Simulation summary

2H-WSe₂, pair made of Nb replacing W and a missing Se atom, 2H polytype, at the measured lattice, charge -1, atom: W with 5 Se at 2.50 to 2.54 Å and 1 Nb at 3.11 Å, 2.5 Å from the defect | r2SCAN meta-GGA | Bader charge of W (ground state): 0.84 e | change in the Bader charge of W (from the perfect crystal): -0.24 e
β-Si3N4(0001) with 6.0 NH2 and 6.0 NH per nm², reaction N-SiH2(NMe2)* + NH3 → N-SiH2(NH2)* + HNMe2 (co-reactant's ligand exchange; following N-H* + SiH2(NMe2)2 → N-SiH2(NMe2)* + HNMe2; the grafted Si is bonded to one NH of the surface), 1.50 nm² cell | transition-state theory on HSE06-D3(BJ)//r2SCAN+rVV10 with a ωB97M-V cluster correction (remark: r2SCAN+rVV10 missed its lab check on barriers) | log10 of the rate of crossing the barrier in s⁻¹ (from the gas at 1 Torr, per free site, 100 °C): -14.7 | log10 of the rate of crossing the barrier in s⁻¹ (from the gas at 1 Torr, per free site, 200 °C): -11.1 | log10 of the rate of crossing the barrier in s⁻¹ (from the gas at 1 Torr, per free site, 300 °C): -8.8 | log10 of the rate of crossing the barrier in s⁻¹ (from the gas at 1 Torr, per free site, 400 °C): -7.1 | log10 of the rate constant of crossing the barrier in s⁻¹ (from the adsorbed state, 100 °C): -9.9 | log10 of the rate constant of crossing the barrier in s⁻¹ (from the adsorbed state, 200 °C): -5.8
C₂H₄ on N-precovered Ir(111) (5.8 N/nm²), surface cell area 1.03 nm² | rev-vdW-DF2 (remark: this method missed its lab check on clean surfaces) | adsorption energy (negative if bound): -1.14 eV | change in adsorption energy from the clean surface (positive if weaker): 0.25 eV
amorphous ZrO₂ on an amorphous Al₂O₃ substrate, Al atom (bonded to 5 O at 1.81 to 2.05 Å; 1.8 Å from the defect's centre; 1.7 Å into the amorphous Al2O3 from the interface) at an O vacancy (charge +1; spin moment 1 μB; 0.1 Å into the amorphous Al2O3 from the interface) in a stack | r2SCAN ΔSCF on HSE06 geometries (remark: atoms' shifts narrowly missed their lab check; one small model of the interface; the mean of any spin-split line; atoms move off their sites; the defect has rebonded away from its first site; the frozen core made Al's shifts 12% off in test molecules) | core-level Al 2p binding-energy shift (relative to the mean line inside the amorphous Al2O3 without the defect): 0.47 eV
α-AlF₃(011̄2) at its fivefold-coordinated site, ligand transfer F* + SiCl(CH3)3 → Cl* + SiF(CH3)3, which hands Cl to a top Al atom (originally bonded to 5 F), 1.92 nm² surface cell | r2SCAN+rVV10 | Bader charge of the reacting Al atom at the transition state: 2.64 e | Bader charge of the reacting F atom at the transition state: -0.90 e | Bader charge of the reacting Si atom at the transition state: 2.90 e | Bader charge of the reacting Cl atom at the transition state: -0.75 e
gaseous AsFCl2, name: dichlorofluoroarsine | binary-encounter-Bethe (BEB) theory on G0W0 levels//ωB97X-D3(BJ) (remark: not checked against measurements) | total electron-impact ionization cross section at 100 eV: 10.7 Å² | total electron-impact ionization cross section at 200 eV: 8.50 Å² | total electron-impact ionization cross section at 500 eV: 5.00 Å² | total electron-impact ionization cross section at 1000 eV: 3.03 Å²
gaseous SnMeBr3, name: tribromo(methyl)tin | G0W0@ωB97X-D3(BJ)//ωB97X-D3(BJ) (remark: not checked against measurements) | binding energy of occupied level 2 (counted from the highest, with levels of like energy grouped): 10.8 eV | binding energy of occupied level 3 (counted from the highest, with levels of like energy grouped): 11.3 eV | binding energy of occupied level 4 (counted from the highest, with levels of like energy grouped): 12.6 eV | binding energy of occupied level 5 (counted from the highest, with levels of like energy grouped): 15.3 eV | binding energy of occupied level 6 (counted from the highest, with levels of like energy grouped): 16.5 eV | binding energy of occupied level 7 (counted from the highest, with levels of like energy grouped): 23.3 eV
wurtzite GaN (No. 186), pair made of Sn replacing Ga and a missing N atom, charge +1, spin 1/2, about C1 symmetry, nucleus: Ga with 4 N at 1.94 to 1.96 Å, 5.18 Å from the atom with the most spin | HSE06 hybrid DFT | quadrupole coupling eQVzz/h of ⁶⁹Ga: 7.91 MHz | field-gradient asymmetry η: 0.69 | net spin on the atom (in its Voronoi cell): 0.008 electrons | net s spin on the atom (in its PAW sphere): 0.003 electrons | net p spin on the atom (in its PAW sphere): 0.005 electrons | net d spin on the atom (in its PAW sphere): 0.001 electrons
wet-chemical oxidation of silicon by an aqueous HCl/H₂O₂ mixture as modeled at the Si-Si bond of the SiH(SiH₃)F-SiH₃ cluster, 3 additional explicit water molecules, 1 M preassociated etchant, stepwise oxidation | ωB97M-V/SMD//B3LYP-D4 (remark: this method missed its lab check; in ωB97M-V/SMD it lies below a neighboring minimum, so is no barrier from that side) | Gibbs energy of the first transition state relative to the separated reactants (Si-O forms and H transfer, 25 °C): 59.0 kJ/mol
N vacancy near the interface of pseudomorphic Al₀.₂₅Ga₀.₇₅N on GaN(0001), 1.6 Å into the GaN from interface 1, the Ga face, (0001), of GaN against Al0.25Ga0.75N, total charge +1, reaction: the N vacancy + H2 → 2 H on its cations | r2SCAN + harmonic transition-state theory (remark: one path at one site in one model; only H's modes are counted; no tunnelling; not checked against measurements) | kinetic isotope effect on the reverse rate, hydrogen over deuterium (at 125 °C): 1.4 | kinetic isotope effect on the reverse rate, hydrogen over deuterium (at 400 °C): 1.4
amorphous oxide of Ga and Zn in the atomic ratio 5:1, O atom (bonded to 3 Ga; 3.61 Å from the defect) at an O vacancy with one H 2.0 Å away (charge -1; as H on metal; the missing O was bonded to 3 Ga; the metals nearest to the vacant site are Ga at 1.2 Å, Ga at 1.5 Å, Ga at 2.9 Å, Ga at 3.3 Å and Ga at 3.5 Å) | r2SCAN meta-GGA (remark: not checked against measurements; a learned potential made the glass; metals trap two of the electrons; includes a lasting rearrangement of the glass; without the cell's charged background, about 0.2 eV higher per unit of positive charge; with the core hole its sign may differ) | initial-state O 1s binding-energy shift (relative to its element's mean in the defect-free film): -0.31 eV | initial-state O 1s binding-energy shift (relative to the same atom without the defect): 0.17 eV
bond cleavage in SiH₃CH₃* yielding SiH₂CH₃* and H* on the Ni/Si-terminated (111) facet of NiSi decorated with Si adatoms at 2.6 nm⁻², surface cell area 1.16 nm² | harmonic transition-state theory on r2SCAN+rVV10//rev-vdW-DF2 (remark: the same calculation in rev-vdW-DF2 missed its lab check on clean surfaces' barriers) | log10 of the forward rate constant in s⁻¹ (200 °C): 8.5 | log10 of the forward rate constant in s⁻¹ (300 °C): 8.9 | log10 of the forward rate constant in s⁻¹ (400 °C): 9.2 | log10 of the backward rate constant in s⁻¹ (300 °C, per site at unit coverages): 2.1 | log10 of the reaction probability per collision from the gas (300 °C): -3.2